Simulation summary

Q: What does ωB97M-V without VV10//ωB97X-D3(BJ) give for gaseous InH2(NH3) (name: amminedihydridoindium)?
A: The net dipole moment is 4.56 D.

Task: estimate the harmonic transition-state theory on rev-vdW-DF2 result for bond cleavage in SiBr2N(CH3)2* yielding N(CH3)2* and SiBr2* on a hexagonal MoSi2(10-11) surface terminated by Si atoms (remark: this method missed its lab check on barriers; the saddle has no imaginary mode on a rigid slab; the barrier may be too low, as DFT didn't follow the whole path).
Answer: log10 of the forward rate constant in s⁻¹ at 200 °C 8.9, log10 of the forward rate constant in s⁻¹ at 300 °C 9.7, log10 of the forward rate constant in s⁻¹ at 400 °C 10.3 and log10 kb (s⁻¹ per site, unit coverages) at 300 °C 6.6